Simulation summary

formula; space group; system; theory; remark; result; expt.
(001)-oriented tetragonal ZrTiAs surface; I4/mmm, #139; -; RPBE; -; adsorption energy of N by RPBE -0.42 eV; -
InSnF3; P4/nmm; -; r2SCAN; -; "hole mass in the heaviest direction 3.58 mₑ; holes' distance to the next band at their edge 0.00 eV; electrons' least distance to the next band, among the states near their edge 0.00 eV; holes' least distance to the next band, among the states near their edge 0.00 eV; distance from the electrons' edge to the other spin's 0.00 eV; distance from the holes' edge to the other spin's 0.00 eV"; -
Au; P63/mmc; (10-10) surface; r2SCAN; -; surface energy 0.91 J/m2; Au (Fm-3m): mean surface energy = 1.35 J/m² (solid-vapor)
cubic NaTl2YF6; Fm-3m, #225; -; r2SCAN; -; "density 6.17 g/cm³; energy above competing phases 41 meV/atom; cohesive energy 4.58 eV/atom"; -
tetragonal SmNiSb2; P4/nmm, #129; -; r2SCAN; 4f moments left out; net magnetic moment 0.00 μB/atom; -
(10-12)-oriented hexagonal BaPdZn surface; P6_3/mmc, #194; -; r2SCAN; -; work function 2.71 eV; -
hexagonal AcPtSn; P6_3/mmc, #194; -; r2SCAN+rVV10; -; "largest atomic moment 0.09 μB; magnetisation 0.05 T; size of the spin polarisation at Fermi level 36 %; lead of parallel spins over the best other order 4 meV per magnetic atom"; -
monoclinic Pb6I3Br11; C2/m, #12; -; HSE06; -; calculated band gap 2.46 eV; -
orthorhombic LaIrSn; Pnma, #62; -; r2SCAN; -; volume 23.3 Å³/atom; -
trigonal Cd2Al3; P-3m1, #164; -; r2SCAN+rVV10; -; calculated band gap 0.00 eV; -
MoTe2: monolayer MoTe2 with 1 N, 1 O and 1 H added, and 1 Mo removed, structure 1a2d4e; -; -; r2SCAN; -; energy from the start 0.51 eV; -
(11-1)-oriented monoclinic KPt2P2 surface; C2/m, #12; -; r2SCAN; -; work function 4.33 eV; -
CuGaO2 grown at 1000 °C (anion share 0.6, Cu share 1) with Mg at a doping level of 10^20.7 cm⁻³; -; -; r2SCAN; -; "log10 of the holes per cm³ 20.09; log10 of the compensating charge per cm³ 15.1"; -
NV⁻ in 3C-SiC at (+2, +2, −2)% strain; -; -; ΔSCF r2SCAN with transition dipole from the orbitals; -; radiative lifetime 98.7 ns; -
monoclinic Th(NH2)N; P2_1, #4; -; r2SCAN+rVV10; -; "density 7.87 g/cm³; energy above competing phases -10 meV/atom; cohesive energy 5.21 eV/atom"; Th(NH2)N (R-3m): density = 7.01 g/cm³ (powder, X-ray density)
(010)-oriented orthorhombic CaAu2 surface; Imma, #74; -; PBE; -; surface energy 0.81 J/m2; -
NiBN; P-3m1; -; r2SCAN; the magnetic order is undecided; "largest atomic moment 0.82 μB; magnetisation 0.33 T; size of the spin polarisation at Fermi level 79 %; lead of parallel spins over the best other order 0.0 meV per magnetic atom"; -
orthorhombic perovskite scandium aluminate; -; -; PBEsol; -; density 4.30 g/cm³; density = 4.28 g/cm³ (perovskite)
rhombohedral Ba2PdTe; R-3m, #166; -; r2SCAN+rVV10; -; net magnetic moment 0.00 μB/atom; -
cubic TiVRe2; Fm-3m, #225; -; r2SCAN+rVV10; -; "density 13.76 g/cm³; energy above competing phases 10 meV/atom; cohesive energy 6.91 eV/atom; states at Fermi level 0.49 per eV per atom"; -
tetragonal LaZrSi; I4/mmm, #139; -; r2SCAN+rVV10; -; formation energy -0.65 eV/atom; -
(0001)-oriented trigonal CoTiS2 surface; P-3m1, #164; -; r2SCAN; -; work function 5.81 eV; -
crystal of GaSb grown at anion share 0.55 and a temperature of 450 °C, with beryllium doping of 10^18.4 per cm³; -; -; HSE (33% exact exchange) defect energies in mass action; -; "log10 of the holes per cm³ 18.40; supersaturation -0.324 eV"; -
Pd film deposited at 0.5 ML/s on the Rh(100) substrate held at 410 K; -; -; PBE; -; "terrace barrier 0.725 eV; descent barrier 0.814 eV"; -
monoclinic CrBrCl2; C2/m, #12; -; r2SCAN+rVV10; the magnetic order is undecided; "largest atomic moment 2.72 μB; magnetisation 0.37 T; lead of parallel spins over the best other order 0.0 meV per magnetic atom"; -
Ru: the Ru(0001) surface with 1 B and 2 C added, structure 492450; -; -; PBEsol; -; energy from the start 0.43 eV; -
Li2WO4; Fd-3m; -; HSE06; -; calculated band gap 6.39 eV; Li2WO4 (R-3): optical gap = 4.1 eV (direct-transition Tauc fit, Kubelka-Munk Tauc plot)
cubic Cu4Br3Cl; P-43m, #215; -; r2SCAN+rVV10; -; formation energy -0.37 eV/atom; -
tetragonal Ag2MgF4; I4/mmm, #139; -; r2SCAN; -; "density-of-states mass of the electrons 0.50 mₑ; electron mass in the lightest direction 0.47 mₑ; electron mass in the heaviest direction 0.52 mₑ; electrons' distance to the next band at their edge 4.32 eV; density-of-states mass of the holes 20.91 mₑ; hole mass in the lightest direction 5.33 mₑ"; -
HfO2: polar orthorhombic HfO2 with 3 O removed, in charge state +2, structure fbdd38; -; -; r2SCAN; -; energy from the start -0.33 eV; -
crystal of SnSe grown at anion share 1 and a temperature of 500 °C, with sodium doping of 10^19.5 per cm³; -; -; HSE (33% exact exchange) defect energies in mass action; -; "log10 of the holes per cm³ 19.52; log10 of the compensating charge per cm³ 15.47; log10 of the solubility per cm³ 19.61; supersaturation -0.0349 eV"; -
tetragonal NaYNH; P4/mmm, #123; -; HSE06; -; "calculated least direct gap 2.09 eV; density 3.78 g/cm³"; -